DFT results

Task: estimate the DFT-r2SCAN result for ScCu3O6 (Cmmm) (-0.5% uniaxial strain along [010]).
Answer: first-shell Cu bond distance (max.) 2.004 Å and mean strain normal to the load axis 0.153 %

Task: estimate the DFT-HSE06 result for BaAs3 (#12) (+2% [001] uniaxial strain).
Answer: calculated band gap 0.00 eV

Q: What does r²SCAN+D3(BJ) give for carbon disulphide (CS2) (#136) (biaxial ε∥ = +1.5%, (001) plane)?
A: The calculated band gap is 3.23 eV.

Q: What does r²SCAN0 give for Sr6CSeCl6 (#123)?
A: The calculated lowest direct band-gap energy E_dir is 0.629 eV.

Q: What does MACE-MPA-0 (machine-learned potential) give for ScAgSi (#189)?
A: The bulk modulus K is 99 GPa.

Q: What does DFT-PBEsol give for NbRuO4 (#65) (with the lattice vectors of NbGeO4)?
A: The near-Fermi-level density of states (DOS, window half-width ≈ 0.2 eV) is 0.517 states/eV per atom, the spin polarization near EF is -27.53 % and the largest on-site spin moment is 0.664 μB.

Q: What does rev-vdW-DF2 give for ScSe3 (#63)?
A: The enthalpy of formation is -1.06 eV per atom.

Task: estimate the r²SCAN+D3(BJ) result for C5H5NS3 (#2).
Answer: average electron effective mass 1.08 mₑ

Q: What does DFT-r2SCAN give for Al7NSb6 (#119)?
A: The average electron effective mass is 0.30 mₑ.

Q: What does SevenNet-0 (machine-learned potential) give for La2NiCu (#11) (remark: doubtful: it relaxed to a cell whose proportions differ from the given one's by over 8%)?
A: The softest optical mode frequency at q = 0 (negative if unstable) is 38.71 1/cm.

Q: What does TM give for Ba3SrFe2S9 (P3m1) (remark: not the ground state; doubtful: it includes the strain energy of another functional's geometry)?
A: The enthalpy of formation is -1.17 eV per atom.

Task: estimate the MACE-MPA-0 (machine-learned potential) result for TaNbSe5 (#6) (remark: without LO-TO splitting).
Answer: highest-frequency Γ mode without LO–TO splitting 208 1/cm

Task: estimate the MACE-MPA-0 (machine-learned potential) result for LiZn2ScO4 (#121) (with the lattice vectors of LiZn2GaO4).
Answer: modulus of rigidity (Hill average) 36.57 GPa, Young's modulus (Voigt–Reuss–Hill average) 100.2 GPa, C11 158.2 GPa, C12 116.0 GPa, C13 117.6 GPa and C33 141.7 GPa

Task: estimate the DFT-PBEsol result for CoNiSn (#189).
Answer: near-Fermi-level density of states (DOS, window half-width ≈ 0.2 eV) 1.064 states/eV per atom

Q: What does PET-OMat-S (machine-learned potential) give for SrCaIr3Rh (#166) (R-3m-ordered, unlike-pair fraction 25%)?
A: The energy per atom referenced to the R3m atomic arrangement is -7.083 meV per atom.

Task: estimate the DFT-r2SCAN result for V4Fe4Co (#139) (remark: doubtful).
Answer: ρ_calc 7.449 g/cm^3, mean nearest-neighbor separation 2.422 Å, unit-cell edge length a 7.531 Å, lattice constant c 3.821 Å and ⟨dNN⟩ (Fe site, 12-fold coordination) 2.558 Å